crystal & symmetry & case & method & remark & defect formation enthalpy ΔH$_{f}$ [eV] \\
\hline
Pt9CuIn2 & P4/mmm & neutral Pt vacancy (site 4 of 4), 24-atom cell, from the pure elements & LDA & doubtful: it includes the strain energy of another functional's geometry & 1.42 \\
Al$_{5}$Pt$_{11}$ & P2/m & neutral platinum vacancy (VPt) (site 5 of 7), 32-atom cell, Pt-rich & mBEEF & doubtful: it includes the strain energy of another functional's geometry & 2.25 \\
Sn$_{2}$Zn$_{2}$NaK$_{3}$ & Pm & neutral zinc-on-sodium antisite defect (ZnNa), 32-atom cell, from the pure elements & SevenNet-0 (machine-learned potential) & - & 0.46 \\
InZn$_{4}$Ag$_{3}$La$_{2}$ & P-4m2 & neutral lanthanum-on-silver antisite defect (LaAg) (4-fold site), 30-atom cell, from the pure elements & HSE & doubtful: it includes the strain energy of another functional's geometry & 0.96 \\